Relaxed structures from a DFT study of a free-standing 2.1 nm diameter [100] nanowire of PtAl (P213); 116 atoms per repeat

They can include metastable forms, forms that only their symmetry keeps from distorting, and reference structures, such as a clean host or a free molecule. Many lattices were held, and may come from another functional.

A wire (58 Al and 58 Pt atoms), relaxed in PBEsol:
116
Lattice="4.8774 0 0 0 31.9 0 0 -15.95 27.6262" pbc="T F F"
Al 0.768 3.741 5.047
Pt 1.697 6.071 5.023
Al 0.776 8.495 4.957
Pt 1.661 10.838 5.013
Al 0.699 13.224 5.134
Al 4.138 6.006 5.652
Al 4.105 10.823 5.658
Pt 3.231 3.679 5.803
Pt 3.232 8.403 5.776
Pt 3.156 13.216 5.894
Pt 0.743 2.576 7.256
Al 1.715 5.043 7.341
Pt 0.745 7.498 7.35
Al 1.702 9.898 7.324
Al 1.769 14.779 7.402
Al 1.764 0.261 7.475
Pt 0.729 12.272 7.456
Al 3.216 2.627 8.101
Pt 4.157 5.125 8.227
Al 3.193 7.52 8.189
Pt 4.121 9.941 8.197
Pt 4.202 14.74 8.2
Pt 4.18 0.252 8.288
Al 3.193 12.375 8.262
Al 0.739 3.595 9.69
Pt 1.704 6.015 9.721
Al 0.743 8.432 9.739
Al 0.672 -1.262 9.805
Pt 1.674 1.258 9.786
Pt 1.682 10.835 9.756
Al 0.758 13.335 9.768
Pt 1.721 15.666 9.753
Al 4.15 15.871 10.482
Pt 3.093 -1.164 10.635
Al 4.104 1.173 10.643
Pt 3.185 3.601 10.595
Al 4.131 6.02 10.625
Pt 3.182 8.439 10.627
Al 4.12 10.85 10.629
Pt 3.22 13.272 10.672
Pt 0.744 2.728 12.139
Al 1.691 5.109 12.143
Pt 0.751 7.513 12.146
Pt 0.74 12.352 12.134
Al 1.701 14.773 12.127
Pt 0.675 -1.977 12.195
Al 1.691 0.309 12.178
Al 1.684 9.932 12.17
Pt 0.742 17.064 12.197
Al 3.086 -2.041 13.04
Al 3.176 2.711 13.049
Pt 4.122 5.094 13.044
Al 3.195 7.518 13.048
Al 3.206 17.269 12.967
Pt 4.125 0.358 13.092
Pt 4.129 9.928 13.061
Al 3.178 12.344 13.054
Pt 4.116 14.732 13.056
Pt 1.687 15.592 14.534
Pt 1.678 1.218 14.571
Al 0.739 3.606 14.572
Pt 1.69 6.022 14.565
Al 0.756 8.432 14.578
Pt 1.683 10.856 14.583
Al 0.738 13.239 14.577
Al 0.648 17.991 14.586
Al 0.767 -1.319 14.659
Pt 3.18 -1.114 15.429
Al 4.13 15.641 15.448
Pt 3.113 17.927 15.431
Al 4.14 1.177 15.499
Pt 3.179 3.598 15.492
Al 4.123 6.018 15.456
Pt 3.189 8.437 15.481
Al 4.13 10.841 15.483
Pt 3.183 13.222 15.487
Pt 0.781 2.678 16.955
Al 1.681 5.1 16.997
Pt 0.744 7.511 16.999
Al 1.692 9.93 17.002
Pt 0.746 12.349 17.031
Al 1.665 14.777 16.983
Pt 0.654 17.114 16.991
Al 1.711 0.079 17.144
Pt 4.112 14.692 17.84
Al 3.111 17.212 17.821
Pt 4.16 0.284 17.873
Al 3.196 2.615 17.858
Pt 4.121 5.115 17.87
Al 3.182 7.518 17.888
Pt 4.142 9.935 17.905
Al 3.178 12.355 17.936
Pt 1.742 15.698 19.339
Pt 1.763 1.21 19.426
Al 0.754 3.575 19.364
Pt 1.682 6.009 19.43
Al 0.754 8.43 19.437
Pt 1.719 10.825 19.399
Al 0.778 13.323 19.526
Al 4.208 1.171 20.224
Pt 3.168 3.678 20.17
Al 4.203 15.689 20.151
Al 4.141 6.052 20.302
Pt 3.184 8.452 20.276
Al 4.153 10.907 20.285
Pt 3.182 13.374 20.37
Pt 0.718 2.734 21.732
Pt 0.793 7.547 21.85
Pt 0.792 12.271 21.823
Al 1.666 5.127 21.968
Al 1.699 9.944 21.975
Al 3.138 2.726 22.493
Pt 4.099 5.112 22.614
Pt 4.136 9.879 22.603
Al 3.207 12.209 22.579
Al 3.214 7.455 22.67

A wire (58 Al and 58 Pt atoms), relaxed in r2SCAN:
116
Lattice="4.8774 0 0 0 31.9 0 0 -15.95 27.6262" pbc="T F F"
Al 0.771 8.487 4.946
Al 0.765 3.737 5.022
Pt 1.685 6.059 4.984
Pt 1.65 10.824 4.975
Al 0.701 13.213 5.109
Al 4.133 5.998 5.641
Al 4.098 10.834 5.645
Pt 3.23 3.665 5.766
Pt 3.236 8.398 5.751
Pt 3.161 13.232 5.86
Pt 0.748 2.576 7.23
Al 1.72 5.043 7.314
Pt 0.757 7.504 7.339
Al 1.704 9.91 7.301
Pt 0.742 12.294 7.441
Al 1.769 14.778 7.396
Al 1.753 0.264 7.462
Al 3.218 2.619 8.081
Pt 4.157 5.125 8.206
Al 3.2 7.526 8.177
Pt 4.117 9.96 8.175
Al 3.202 12.396 8.244
Pt 4.198 14.775 8.191
Pt 4.167 0.234 8.266
Al 0.742 3.585 9.674
Pt 1.703 6.005 9.71
Al 0.749 8.436 9.727
Pt 1.679 10.841 9.747
Pt 1.715 15.689 9.742
Al 0.667 -1.258 9.821
Pt 1.664 1.237 9.78
Al 0.757 13.354 9.756
Al 4.146 15.874 10.488
Pt 3.095 -1.196 10.639
Al 4.095 1.157 10.632
Pt 3.192 3.588 10.578
Al 4.134 6.016 10.616
Pt 3.193 8.437 10.615
Al 4.123 10.857 10.621
Pt 3.221 13.275 10.66
Pt 0.748 2.722 12.136
Al 1.693 5.105 12.137
Pt 0.759 7.516 12.144
Pt 0.746 12.372 12.133
Al 1.701 14.802 12.119
Pt 0.686 -2.013 12.206
Al 1.683 0.288 12.173
Al 1.686 9.939 12.163
Pt 0.743 17.101 12.184
Al 3.174 2.701 13.044
Pt 4.118 5.092 13.038
Al 3.198 7.518 13.048
Al 3.208 17.277 12.974
Al 3.093 -2.055 13.05
Pt 4.114 0.349 13.083
Pt 4.127 9.939 13.054
Al 3.178 12.354 13.053
Pt 4.11 14.75 13.052
Pt 1.676 15.601 14.543
Pt 1.671 1.2 14.574
Al 0.74 3.596 14.573
Pt 1.689 6.011 14.572
Al 0.759 8.432 14.578
Pt 1.679 10.858 14.588
Al 0.736 13.249 14.582
Al 0.655 18.005 14.576
Al 0.769 -1.327 14.652
Pt 3.182 -1.151 15.442
Pt 3.125 17.963 15.42
Al 4.139 1.148 15.507
Pt 3.185 3.578 15.493
Al 4.124 6.011 15.463
Pt 3.198 8.434 15.482
Al 4.131 10.845 15.489
Pt 3.187 13.228 15.49
Al 4.122 15.662 15.453
Pt 0.782 2.675 16.966
Al 1.684 5.093 17.005
Pt 0.755 7.513 17.011
Al 1.695 9.934 17.011
Pt 0.753 12.362 17.049
Al 1.656 14.793 16.994
Pt 0.656 17.146 16.987
Al 1.707 0.076 17.139
Pt 4.103 14.713 17.846
Al 3.105 17.208 17.805
Pt 4.153 0.261 17.884
Al 3.195 2.596 17.87
Pt 4.118 5.11 17.88
Al 3.188 7.514 17.9
Pt 4.141 9.945 17.916
Al 3.181 12.365 17.952
Pt 1.759 1.175 19.435
Al 0.763 3.554 19.382
Al 0.761 8.424 19.449
Pt 1.718 10.825 19.42
Pt 1.729 15.716 19.36
Pt 1.679 5.99 19.451
Al 0.779 13.331 19.546
Al 4.208 1.172 20.23
Pt 3.181 3.656 20.185
Al 4.192 15.686 20.164
Al 4.143 6.04 20.325
Pt 3.195 8.446 20.287
Al 4.159 10.907 20.312
Pt 3.187 13.374 20.396
Pt 0.722 2.718 21.766
Pt 0.797 7.552 21.875
Pt 0.792 12.285 21.86
Al 1.659 5.116 21.982
Al 1.694 9.952 21.986
Al 3.14 2.737 22.517
Pt 4.124 9.891 22.643
Al 3.204 12.213 22.605
Pt 4.088 5.126 22.651
Al 3.21 7.463 22.68
